According to r2SCAN+D4, the silver gallium bromide AgGaBr4 [C2, no. 5] has a relative permittivity ε_r (electronic contribution, averaged over directions) of 3.379 and a polarization-averaged long-wavelength refractive index of 1.838.
At the LDA level, Cs2TaOI4Br [I4mm, no. 107] (remark: doubtful) shows a relative permittivity ε_r (electronic contribution, averaged over directions) of 4.040 and a polarization-averaged long-wavelength refractive index of 2.010.
At the PBEsol level, Zn2Sn2S3Se [Cm, no. 8] shows a relative permittivity ε_r (electronic contribution, averaged over directions) of 11.60 and a polarization-averaged long-wavelength refractive index of 3.406.
According to PBEsol, LaAgOSe [P4/nmm] (-2% uniaxial strain along [001]) (remark: doubtful) has a relative permittivity ε_r (electronic contribution, averaged over directions) of 7.980 and a polarization-averaged long-wavelength refractive index of 2.825.
At the PBEsol level, the silver aluminum gallium oxide Ag3AlGa2O6 [C2/m, no. 12] (+2% uniaxial strain along [001]) (remark: doubtful) shows a relative permittivity ε_r (electronic contribution, averaged over directions) of 6.245 and a polarization-averaged long-wavelength refractive index of 2.499.
At the r2SCAN+D3(BJ)-ATM level, CsRb3H4Se4 [P1, no. 1] shows a relative permittivity ε_r (electronic contribution, averaged over directions) of 2.855 and a polarization-averaged long-wavelength refractive index of 1.690.
At the r2SCAN level, RbCuSe [I4/mmm] shows a relative permittivity ε_r (electronic contribution, averaged over directions) of 3.384 and a polarization-averaged long-wavelength refractive index of 1.839.
According to r2SCAN, Cs3La3Te2S4 [P1, no. 1] has a relative permittivity ε_r (electronic contribution, averaged over directions) of 4.717 and a polarization-averaged long-wavelength refractive index of 2.172.
At the PBEsol level, SrLaPSe [R3m, no. 160] (+1.6% biaxial strain in the (0001) plane, other dimensions held) (remark: doubtful) shows a relative permittivity ε_r (electronic contribution, averaged over directions) of 8.712 and a polarization-averaged long-wavelength refractive index of 2.952.
At the PBEsol level, SrCa5S2Se4 [C2/m, no. 12] shows a relative permittivity ε_r (electronic contribution, averaged over directions) of 5.575 and a polarization-averaged long-wavelength refractive index of 2.361.
According to r2SCAN, Zn3Cd2In2S8 [F222] has a relative permittivity ε_r (electronic contribution, averaged over directions) of 5.537 and a polarization-averaged long-wavelength refractive index of 2.353.
At the r2SCAN level, the radium strontium sulfide Ra2SrS3 [Immm, no. 71] shows a relative permittivity ε_r (electronic contribution, averaged over directions) of 4.295 and a polarization-averaged long-wavelength refractive index of 2.072.
At the PBEsol level, the strontium calcium magnesium phosphide SrCaMgP2 [Cmc2_1, no. 36] (remark: doubtful) shows a relative permittivity ε_r (electronic contribution, averaged over directions) of 8.322 and a polarization-averaged long-wavelength refractive index of 2.885.
At the r2SCAN level, NaRa2O6Br [Fm-3m, no. 225] (on the lattice of NaRa2O6I) (remark: doubtful) shows a relative permittivity ε_r (electronic contribution, averaged over directions) of 3.631 and a polarization-averaged long-wavelength refractive index of 1.906.
According to r2SCAN+D3(BJ)-ATM, B5As2P3 [R3m] has a relative permittivity ε_r (electronic contribution, averaged over directions) of 8.970, a polarization-averaged long-wavelength refractive index of 2.995 and a birefringence n_∥ − n_⊥ relative to the optic axis of 0.011.
At the r2SCAN level, In3GaS2Te4 [P1] shows a relative permittivity ε_r (electronic contribution, averaged over directions) of 7.165 and a polarization-averaged long-wavelength refractive index of 2.677.
According to PBEsol, the zinc telluride ZnTe [Pnma, no. 62] (remark: doubtful: the cell may not be fully relaxed) has a relative permittivity ε_r (electronic contribution, averaged over directions) of 7.617, a direction-averaged lattice contribution to the thermal conductivity at 300 K of 2.656 W/(m·K) and a directionally averaged lattice thermal conductivity at 300 K without isotope scattering of 2.688 W/(m·K). In experiments on ZnTe (F-43m), the electronic permittivity is 7.28 (300 K). In experiments on ZnTe (cubic, F-43m), the thermal conductivity is 18 W/(m K) (300 K).
According to r2SCAN, Sr3Be3Sb2AsH3 [R3, no. 146] has a relative permittivity ε_r (electronic contribution, averaged over directions) of 8.303 and a polarization-averaged long-wavelength refractive index of 2.881.
According to PBEsol, Ge2Al3GaO8 [P1] has a relative permittivity ε_r (electronic contribution, averaged over directions) of 3.479 and a polarization-averaged long-wavelength refractive index of 1.865.
According to r2SCAN, Y2BiSbSe6 [Pm, no. 6] (on the lattice of Y2BiSbS6) (remark: doubtful) has a relative permittivity ε_r (electronic contribution, averaged over directions) of 12.55 and a polarization-averaged long-wavelength refractive index of 3.543.
According to HLE16, Cs5AuSOSe [P4mm, no. 99] has a relative permittivity ε_r (electronic contribution, averaged over directions) of 2.781, a polarization-averaged long-wavelength refractive index of 1.668 and a birefringence n_∥ − n_⊥ relative to the optic axis of 0.099.
According to PBEsol, Mg2Sn2Se3Te [Cm, no. 8] (on the lattice of Mg2Pb2Se3Te) (remark: doubtful) has a relative permittivity ε_r (electronic contribution, averaged over directions) of 17.18 and a polarization-averaged long-wavelength refractive index of 4.145.
At the PBEsol level, LuNbO4 [C2/m] shows a relative permittivity ε_r (electronic contribution, averaged over directions) of 4.395 and a polarization-averaged long-wavelength refractive index of 2.096.
At the N12 level, Ba4PCl5 [Immm] shows a relative permittivity ε_r (electronic contribution, averaged over directions) of 3.544 and a polarization-averaged long-wavelength refractive index of 1.883.